Calculated properties

At the DFT-r2SCAN level, Mg2Ag2Au3 (#12) shows an unscreened Drude plasma frequency ħω_p of 7.09 eV, a smallest principal Drude plasma energy ħω_p of 6.77 eV, a quasi-static Q_LSPR (−ε1/ε2) at 633 nm of 2.3, an opaque-surface solar absorptance α_sol of 19 %, a visible light transmittance of a 10 nm film of 40 % and a spectral width of the indefinite-permittivity range of 0.00 eV.